{"compound": "BiZn₂CdSb", "space_group": "No. 164", "system": "superlattice period 2 + 2", "method": "SevenNet-0 (machine-learned potential)", "c11 [GPa]": 48.16, "c12 [GPa]": 31.23, "c13 [GPa]": 35.49, "c33 [GPa]": 54.20, "c44 [GPa]": -9.55}
{"compound": "GaNbZr", "space_group": "No. 129", "method": "PET-MAD-S 1.6 (machine-learned potential)", "c11 [GPa]": 137.4, "c12 [GPa]": 155.1, "c13 [GPa]": 72.43, "c33 [GPa]": 239.6, "c44 [GPa]": 57.11}
{"compound": "AcHFI", "space_group": "R3m", "method": "PET-MAD-S 1.6+D3(BJ) (machine-learned potential)", "c11 [GPa]": 112.4, "c12 [GPa]": 32.85, "c13 [GPa]": 12.26, "c33 [GPa]": 68.29, "c44 [GPa]": 6.33, "highest Γ-point phonon frequency of the simulation cell [1/cm]": 1099}
{"compound": "Fe₂NbMg", "space_group": "No. 225", "method": "DFT-r2SCAN", "remark": "doubtful", "c11 [GPa]": 80.25, "c12 [GPa]": 107.8, "c44 [GPa]": 60.45, "highest Γ-point phonon frequency of the simulation cell [1/cm]": 316.9}
{"compound": "GaHgNi", "space_group": "No. 131", "method": "PET-OMat-S (machine-learned potential)", "c11 [GPa]": 122.5, "c12 [GPa]": 41.15, "c13 [GPa]": 73.72, "c33 [GPa]": 147.9, "c44 [GPa]": -6.28, "highest Γ-point phonon frequency of the simulation cell [1/cm]": 219.9}
{"compound": "Ir₂ScGe", "space_group": "No. 139", "method": "SevenNet-0 (machine-learned potential)", "c11 [GPa]": -2.85, "c12 [GPa]": 385.7, "c13 [GPa]": 187.2, "c33 [GPa]": 239.7, "c44 [GPa]": 10.71, "highest Γ-point phonon frequency of the simulation cell [1/cm]": 201.1}
{"compound": "Ir₂VSi₃", "space_group": "No. 160", "method": "SevenNet-0 (machine-learned potential)", "c11 [GPa]": 228.3, "c12 [GPa]": 186.7, "c13 [GPa]": 150.7, "c33 [GPa]": 195.0, "c44 [GPa]": -10.46, "highest Γ-point phonon frequency of the simulation cell [1/cm]": 350.1}
{"compound": "BiHgSr", "space_group": "No. 186", "method": "PET-MAD-S 1.6 (machine-learned potential)", "remark": "doubtful: it relaxed to a cell whose proportions differ from the given one's by over 8%", "c11 [GPa]": 44.47, "c12 [GPa]": 57.18, "c13 [GPa]": 16.85, "c33 [GPa]": 37.55, "c44 [GPa]": 13.13, "highest Γ-point phonon frequency of the simulation cell [1/cm]": 107.9}
{"compound": "Sn₂Au", "space_group": "No. 225", "method": "SevenNet-l3i5 (machine-learned potential)", "c11 [GPa]": 65.12, "c12 [GPa]": 53.60, "c44 [GPa]": -2.67}
{"compound": "FeMoTi₆", "space_group": "No. 200", "method": "MACE-MPA-0 (machine-learned potential)", "c11 [GPa]": 169.0, "c12 [GPa]": 131.3, "c44 [GPa]": -0.19, "highest Γ-point phonon frequency of the simulation cell [1/cm]": 300.8}